Calculated properties

Hf₅Ti₂C₃N₄ (space group No. 160), C-site Ge (next to 3 Hf and 3 Ti), with 16.7% germanium
functional: r2SCAN+SOC
remark: doubtful: the average over energy may be far from the value at the Fermi level itself, and can even change the other way
electronic density of states near the Fermi level (within about 0.4 eV): 0.304 states/eV per atom

LaAl₄ (space group No. 71), La-site Hf, 1/5 substitution
functional: TM
electronic density of states near the Fermi level (within about 0.4 eV): 0.504 states/eV per atom

YRu₄Sn₆ (space group No. 121), Sn-site Bi (site 1 of 2), 1/18 substitution
functional: HSE06
electronic density of states near the Fermi level (within about 0.4 eV): 0.406 states/eV per atom

MnAl5 (space group P21/m), Sn substituting for Al (site 4 of 4), 1 in 30
functional: HISS
electronic density of states near the Fermi level (within about 0.4 eV): 0.307 states/eV per atom